Calculated properties

AgAlO2 (I-42d) was studied in SCAN+rVV10, where its relative total energy (R-3m phase taken as zero) equals 113.3 meV per atom.
L12 NiPt3 (Pm-3m) was studied in r2SCAN+SOC (remark: doubtful), where its magnetization M equals 0.42 μ_B/atom.
AgNaY2S4 (Pm) was studied in DFT (PBEsol), where its mean atomic volume equals 22.7 Å^3/atom.
PtMn3N antiperovskite was studied in optB88-vdW+SOC (remark: not the ground state), where its magnetization M equals 1.94 μ_B/atom.
Ga3PN2 (Cmc21) was studied in DSH, where its calculated min. direct gap equals 3.103 eV.
wurtzite InP (P63mc) (-2.4% uniaxial strain along [11-20]) was studied in DFT (LDA), where its lowest optical phonon frequency at Γ (imaginary shown as negative) equals 49.58 cm-1.
CaCd2Zn2Se5 (R3m) was studied in DFT (r2SCAN) (remark: without LO-TO splitting), where its highest phonon wavenumber at q = 0 (without LO–TO splitting) equals 269 cm-1.
Au2Nb3Ta (Amm2) was studied in hybrid DFT (HSE06), where its enthalpy of formation equals -0.15 eV/atom.
Within hybrid DFT (HSE06), Ru2Mo3N5 (P-6m2) is found to have a calculated electronic band gap of 0.00 eV.
Within TASK, AlSc2N3 (P-3m1) ((0001)-plane biaxial strain: -1%) is found to have a calculated min. direct gap of 2.643 eV.
Sn2AlGaRh4 (Pmmm) was studied in DFT (PBEsol) (remark: without LO-TO splitting), where its highest phonon wavenumber at q = 0 (without LO–TO splitting) equals 278 cm-1.
Within SOGGA, ZnAgMg2Ba (I4mm) is found to have a density of states within about 0.2 eV of the Fermi energy of 0.696 states/eV per atom.
Ti2ZrTe6 (P-31m) was studied in rVV10 (remark: without LO-TO splitting), where its highest phonon wavenumber at q = 0 (without LO–TO splitting) equals 234 cm-1.
Within SOGGA, ZnLaSbN (R3m) is found to have a mean atomic volume of 22.1 Å^3/atom.
ZrRhAuZn (I-4m2) was studied in MACE-MPA-0 (machine-learned potential), where its bulk modulus B_0 equals 160 GPa.
Within DFT (PBEsol), AuCu4Ag (F-43m) is found to have a density of states within about 0.2 eV of the Fermi energy of 0.333 states/eV per atom.
BiAgLiAsO6 (R3) was studied in hybrid DFT (HSE06) (remark: doubtful), where its m_h* (harmonic average over directions) equals 2.332 m_e.
CdZn2S2Se (C222) (+1.5% biaxial strain in the (001) plane, other dimensions held) was studied in TASK, where its calculated electronic band gap equals 2.11 eV.
GaKGeSe4 (I-4) was studied in hybrid DFT (HSE06) (remark: doubtful), where its m_h* (harmonic average over directions) equals 1.063 m_e.
Within BEEF-vdW, HgO2 (Pa-3) (remark: without LO-TO splitting) is found to have a highest phonon wavenumber at q = 0 (without LO–TO splitting) of 735 cm-1.
Within DFT (PBEsol), GaB3As2PSb (Cm) (remark: without LO-TO splitting) is found to have a highest phonon wavenumber at q = 0 (without LO–TO splitting) of 661 cm-1.
SnZn2Ti2 (Cmmm) was studied in hybrid DFT (HSE06), where its mean atomic volume equals 16.6 Å^3/atom.
Within DFT (r2SCAN), CaLaGaSi (Amm2) is found to have an electron-phonon coupling strength λ of 0.201 and a 300 K electron mean free path of 8.395 nm.
Within DFT (PBEsol), Ni4CdSb (C2/m) (remark: without LO-TO splitting) is found to have a highest phonon wavenumber at q = 0 (without LO–TO splitting) of 236 cm-1.